{"compound": "Bi3Ga5O12", "space_group": "Ia-3d", "system": "interstitial Na", "method": "the study of a defect (r²SCAN, against HSE06's band edges, with one trapped carrier's self-interaction removed)", "defect's formation energy in mid-gap, under the growth that favours it [eV]": 2.84, "interstitial's formation energy in mid-gap, from its element [eV]": 0.96}